First-principles data

* rhombohedral Cu5S4Se (R3m, No. 160): PBEsol ρ_calc 5.004 g cm⁻³, mean nearest-neighbour distance 2.227 Å, lattice constant a 3.620 Å, c lattice constant 46.05 Å, mean bond length between the Cu site and its 4 nearest neighbours 2.248 Å
* zinc blende SnGe: PBE ρ_calc 5.318 g cm⁻³, mean nearest-neighbour distance 2.687 Å, lattice constant a 6.206 Å, mean bond length between the Sn site and its 4 nearest neighbours 2.687 Å